Computed values

1. ZrO$_2$($\bar{1}$11) (monoclinic phase, bare surface), etch step HCl(g) → Cl (on 1 Zr) + H (on 1 O) (HCl splitting its H-Cl bond, starting over Zr and O), 1.33 nm² cell: HSE06-D3(BJ)//r²SCAN+rVV10 (remark: not checked against measurements) reaction energy from the separated reactants to the product -2.14 eV
2. Ga dangling bond back-bonded to three N atoms near the interface of Si$_3$N$_4$ on the polar faces of GaN, 0.6 Å into the GaN from interface 1, the Ga face, (0001), of GaN against Si3N4, total charge 0, reaction: Ga-H + H′2 → Ga-H′ + HH′: HISS + transition-state theory with a kT/h prefactor (remark: one path at one site in one model; not checked against measurements) base-10 logarithm of the zero-point-corrected forward rate in s⁻¹ at 125 °C -0.8, base-10 logarithm of the zero-point-corrected forward rate in s⁻¹ at 400 °C 5.0, log10 of the backward rate constant in s⁻¹, including ZPE correction, at 125 °C -0.8, log10 of the backward rate constant in s⁻¹, including ZPE correction, at 400 °C 5.0
3. isolated Cr⁰–Br⁰ atom pair, lowest electronic state found, relative to the separate atoms: scalar-relativistic Hartree-Fock (remark: not checked against measurements) interaction energy ΔE$_{int}$ at 2 Å -0.740 eV
4. H-covered Si(110) with one adatom bound to each topmost Si, etch step (*Si)SiH3 + H(g) → *Si• + SiH4(g) (H• breaking the last Si-Si back bond; once the site has reacted with 2 H2), 1.25 nm² cell: r²SCAN+rVV10 (remark: its k-points omit Γ, so the gap may be too wide; may include the relief of strain in an etched pit) vacuum-referenced energy of the slab's highest occupied state after reaction and desorption of any volatile product -4.91 eV, lowest unoccupied energy level of the slab relative to vacuum after the reaction step and removal of any gaseous product -3.81 eV
5. tungsten disilicide(102) surface in I4/mmm, outer planes as cut: W/Si/Si/W at depths of 0.0/0.4/0.8/1.2 Å, axes: 3.2 × 3.2 × 7.9 Å: rev-vdW-DF2 (remark: not checked against measurements) surface energy σ (at mid-range chemical potentials) 3.30 J/m^2, surface energy σ (Si-poor limit) 3.20 J/m^2, surface energy σ (Si-rich limit) 3.41 J/m^2
6. F diffusion along the Σ5 (310)[001] symmetric tilt grain boundary in bcc Mo: PBEsol (remark: the same calculation in r2SCAN missed its lab check) F interstitial migration barrier along [001] 0.76 eV, F interstitial migration barrier along [1$\bar{3}$0] 0.76 eV
7. cubic YSn$_3$: r2SCAN (remark: not checked against measurements) Y-s fraction of the projected DOS at the Fermi energy 2 %, Y p contribution to the projected density of states at the Fermi level 1 %, Y d contribution to the projected density of states at the Fermi level 25 %, Sn-s fraction of the projected DOS at the Fermi energy 13 %, Sn p contribution to the projected density of states at the Fermi level 57 %, Sn d contribution to the projected density of states at the Fermi level 2 %
8. wurtzite ZnO in P63mc, Be on Zn's site, neutral, 1e20 defects/cm³, 300 K, relaxation-time approximation: PBEsol (partly with r²SCAN force constants) + T-matrix and Boltzmann transport (remark: the same calculation in r2SCAN missed its lab check) frequency below which phonons contribute 50% of κ$_L$ 1.9 THz, MFP at the 50% point of the phonon thermal conductivity accumulation function 140 nm
9. thermal ALD of CuAl2 on Al-terminated θ-CuAl2(001) from [CuCl]3, then Al(CH3)3, doses: 10 Pa for 2 s then 100 Pa for 10 s, with 5 s purges: a mean-field microkinetic model on rev-vdW-DF2 (worse than guessing on published processes) (remark: this model missed its lab check; growth from the precursor alone may be false; saturation is unsure, as dense layers rebuild the surface; self-limited growth, off the film's composition, with solid C favoured) net GPC (Al, 100 °C) 0.00 atoms/nm², net GPC (Cu, 100 °C) 0.43 atoms/nm², net GPC (Al, 200 °C) 0.00 atoms/nm², net GPC (Cu, 200 °C) 0.36 atoms/nm²
10. elementary step *SiCH2CHCH2 → *CH2CHCH2 + *Si on the Co/Si-terminated (100) facet of CoSi: RPBE//rev-vdW-DF2 (remark: not checked against measurements) ΔE$_{rxn}$ (species adsorbed separately) 0.05 eV
11. isolated Mn⁰–I⁰ atom pair, lowest electronic state found, relative to the separate atoms: scalar-relativistic Hartree-Fock (remark: not checked against measurements) interaction energy ΔE$_{int}$ at 0.7 Å 660.4 eV, interaction energy ΔE$_{int}$ at 0.8 Å 416.2 eV, interaction energy ΔE$_{int}$ at 0.9 Å 272.1 eV, interaction energy ΔE$_{int}$ at 1 Å 179.7 eV, interaction energy ΔE$_{int}$ at 1.1 Å 119.1 eV, interaction energy ΔE$_{int}$ at 1.2 Å 79.66 eV
12. amorphous MgAl2O4, reaction Al-O + H2O → Al-OH + H-O of one molecule with one Al-O bond, at one 1.78 Å bond picked as typical, with the attacked Al bonded to 4 O, and the leaving O to 3 Al at angles of 112° and 117° to the bond: transition-state theory on r²SCAN+rVV10 (remark: not checked against measurements; a learned potential made the glass; other bonds change too; the search is unsure in glasses with a metal; includes the molecule's move from another atom, where it may react more easily; rough, as the saddle's unstable mode wasn't resolved; the attacked bond doesn't fully break; a higher saddle may lie on the way; no tunnelling or back reaction) log10(k/s⁻¹) at 400 °C, with the molecule already next to the bond 3.8, log10(k/s⁻¹) at 900 °C, with the molecule already next to the bond 7.9
13. reactant complex of the gas-phase oxidative addition MoCp2 + SiH2Cl2 → Mo(SiH2Cl)Cp2Cl, triplet: PW6B95-D3(BJ)//ωB97X-D3(BJ) (remark: not checked against measurements) H$_{rel}$ (298 K, separated reactants as zero) -18.1 kJ/mol
14. the gas-phase dissociative electron attachment e⁻ + SbH2Br → SbH2⁻ + Br: ωB97M-V//ωB97X-D3(BJ) (remark: not checked against measurements) thermodynamic energy threshold E$_{thr}$ at 0 K 1.28 eV
15. Ta in Im-3m, jump of one solute Re atom into a neighboring Ta vacancy, 2.86 Å jump with fractional vector 0.5, 0.5, 0.5: PBEsol (remark: not checked against measurements) saddle-point energy relative to the initial state 1.37 eV
16. the gas-phase reaction AlH2Br → AlH2 + Br: r²SCAN-D4//PBE0-D3(BJ) (remark: not checked against measurements) DH_298 (bond dissociation enthalpy) 426.7 kJ/mol
17. Ru$_5$Si$_3$ in Pbam, r2SCAN structure, axes c < a < b: PBEsol (ρ₀λ)_a, constant mean free path 19.0 ×10⁻¹⁶ Ω m², ρ₀λ product along b (constant mean free path approximation) 22.2 ×10⁻¹⁶ Ω m², product of bulk resistivity and electron mean free path for current along c, with constant mean free path 9.81 ×10⁻¹⁶ Ω m², ρλ product (constant mean free path, from the direction-averaged conductivity) 15.0 ×10⁻¹⁶ Ω m²
18. O at the coincidence-site interface formed by Rh(111) and wurtzite-type AlN(000$\bar{1}$) with N termination, one solute atom per 0.75 nm², matched at 4:3 surface cells, rotated by 30°, AlN strained by -0.1% and -0.1%: PBEsol (remark: not checked against measurements; an idealized interface, with no sites tried inside the AlN) segregation energy from interstitial solution in bulk rhodium to the energetically most favourable site (negative if bound) -1.38 eV
19. MoSi2 in I4/mmm, free-standing 0.95 nm diameter [110] nanowire, 24 atoms per repeat, as Mo8Si16: PBEsol on rescaled r²SCAN geometries (remark: partly reconstructed from the ideal cut; functionals differ widely on its moments) electronic density of states at the Fermi energy, N(E$_F$) 0.776 states/(eV atom)
20. gaseous ZrOBr2⁻, doublet, anion of: dibromooxozirconium: ωB97X-D3(BJ) R_Zr–O 1.758 Å, zirconium–bromine distance (centre to ligand) 2.614 Å, ∠Br–Zr–Br 129 degrees, smallest Br–Zr–O bond angle 115 degrees, widest angle at zirconium between Zr–Br and Zr–O bonds 116 degrees
21. Re_W in free-standing monolayer 2H-WSe$_2$ under 2% biaxial compressive strain: r²SCAN+rVV10 (remark: not checked against measurements) neutral defect formation energy referenced to hcp Re and bcc W 1.56 eV
22. amorphous GaZnO_x (Ga/Zn = 5/1), O atom (bonded to 1 Ga and 3 Zn; 2.69 Å from the defect) at an O vacancy (charge +2; the missing O was bonded to 3 Ga and 1 Zn; nearest metals Ga at 2.1 Å, Ga at 2.3 Å, Ga at 2.8 Å, Zn at 2.9 Å and Ga at 3.1 Å): HSE06 on r²SCAN geometries (remark: such values missed their lab check; a learned potential made the glass; includes a lasting rearrangement of the glass) ¹⁷O C_Q -2.80 MHz
23. polar o-HfO$_2$ co-doped on the cation sublattice with La (6.25%) and Nb (6.25%), (001) film at 0% biaxial strain, one quasi-random Hf28La2Nb2O64 cell, single domain, axis 1 the long one and 3 along the polarization as counted from fluorite: PBEsol (remark: not checked against measurements) elastic constant C$_{11}$ 351 GPa, elastic constant C$_{22}$ 381 GPa, elastic constant C$_{33}$ 366 GPa, elastic constant C$_{23}$ 132 GPa, elastic constant C$_{13}$ 111 GPa, elastic constant C$_{12}$ 142 GPa
24. In-Ga-Zn oxide (amorphous, 3:1:1 metal atomic ratio), In atom (neighbours O at 2.08, 2.13, 2.19, 2.22, 2.27 and 2.40 Å; nearest metal Ga at 3.08 Å; 4.6 Å from the defect) at an O vacancy holding two H (charge +1; as two H on metals; the missing O was bonded to 1 In and 3 Zn; nearest metals Zn at 2.0 Å, Zn at 2.1 Å, In at 2.2 Å, Zn at 2.8 Å and Zn at 3.3 Å): r2SCAN (remark: a learned potential made the glass; the structure isn't a minimum in HSE06; this method's Ga and In couplings were 30 to 70% too small in two measured radicals; the isotropic part lacks core polarization; this form is never the stable one in HSE06) a$_{iso}$(¹¹⁵In) -39.6 MHz, ¹¹⁵In A-tensor principal value (smallest by absolute value) -37.2 MHz, intermediate-magnitude principal value of the ¹¹⁵In hyperfine tensor -40.5 MHz, strongest principal hyperfine coupling to the indium-115 nucleus -41.2 MHz
25. In-Ga-Zn oxide (amorphous, 5:1:6 metal atomic ratio), O atom (neighbours Zn at 1.90 Å (which has 4 O), In at 2.05 Å (5 O), In at 2.14 Å (6 O); 2.43 Å from the defect) at an O vacancy holding two H (charge +1; as two H on metals; the missing O was bonded to 2 In and 1 Ga; nearest metals Ga at 1.7 Å, In at 2.1 Å, Zn at 3.1 Å, In at 3.3 Å and Zn at 3.3 Å): HSE06 on r²SCAN geometries (remark: a learned potential made the glass; the structure isn't a minimum in HSE06; this form is never the stable one in HSE06) site-projected s spin magnetisation (PAW sphere) 0.005 electrons, p component of the local spin magnetization in the PAW sphere 0.126 electrons
26. gas-phase reaction SnH → Sn + H: PBE0-D3(BJ) (remark: spin-orbit coupling is treated only roughly) d$_{reactant}$(Sn-H), leaving ligand 1.779 Å, total bond order to the leaving ligand (Wiberg-Mayer analysis) 0.98, k$_{rel}$ (relaxed force constant) of the bond undergoing dissociation 173 N/m, total Bader charge of the departing ligand in the reactant complex -0.43 e, electronic dissociation energy to unrelaxed fragments 253 kJ/mol
27. bixbyite indium(III) oxide, interstitial As (As$_\text{i}$), charge +3: r2SCAN As–O distance to the 3 nearest O neighbors 1.81 Å, As–O distance (4th to 6th nearest O atoms) 2.67 Å
28. amorphous InGaO_x (In/Ga = 1/1), O atom (bonded to 1 In and 2 Ga; 2.74 Å from the defect) (the lower in coupling of 2 such) at an O vacancy (charge 0; the missing O was bonded to 1 In and 2 Ga; nearest metals Ga at 1.5 Å, Ga at 1.6 Å, In at 2.3 Å, In at 3.5 Å and Ga at 3.6 Å): r2SCAN (remark: such values missed their lab check; a learned potential made the glass; includes a lasting rearrangement of the glass) ¹⁷O C_Q 4.12 MHz, EFG asymmetry parameter η 0.53
29. wurtzite Al0.75Sc0.25N with Hf on 6.25% of the cation sites and compensating vacancies on 2.08% of the cation sites, (0001) film at 0% biaxial strain, one quasi-random Al32Sc12Hf3N48 cell: r²SCAN+rVV10 average Z*$_{Born}$(N) for directions perpendicular to c -2.74 e, mean Z*$_{33}$ of N (3 ∥ c) -2.97 e
30. parallel bilayer of PtS2 on H-MoTe2 sliding from AbA BcA to AbA CaB stacking, sites lettered from the bottom, anions in capitals, strained to a common lattice: optB86b-vdW (remark: not checked against measurements) lattice const. 3.531 Å, change in electrostatic potential difference across the slab (vacuum above minus vacuum below) 199.8 mV, switchable 2D polarisation (half the magnitude of the change in vertical dipole per unit area) 0.885 pC/m
31. reaction Rh(C2H4)2Cp(g) + 5/2 CH3OH(g) → Rh(s) + 2 C2H4(g) + 5/2 HCHO(g) + 5/2 C2H2(g) + 5/2 H2(g): r²SCAN+rVV10//rev-vdW-DF2 (remark: this method missed its lab check, putting depositions too far uphill) reaction energy from total electronic energies 9.32 eV, free energy of reaction, ΔG$_r$, at 200 °C and a partial pressure of 1 bar for each gas 4.13 eV, free energy of reaction, ΔG$_r$, at 300 °C and a partial pressure of 1 bar for each gas 3.25 eV, free energy of reaction, ΔG$_r$, at 400 °C and a partial pressure of 1 bar for each gas 2.37 eV
32. amorphous InGaO_x (In/Ga = 3/1), In atom (bonded to 6 O; 3.85 Å from the defect) at an O vacancy holding two H (charge +2; as one H on metal and a hydroxyl; the missing O was bonded to 2 In and 2 Ga; nearest metals Ga at 2.0 Å, In at 2.2 Å, Ga at 2.2 Å, In at 2.7 Å and Ga at 3.4 Å): r2SCAN (remark: such values missed their lab check, which had only other elements; a learned potential made the glass) nuclear quadrupole interaction constant C_Q(¹¹⁵In) -209 MHz, EFG asymmetry parameter η 0.79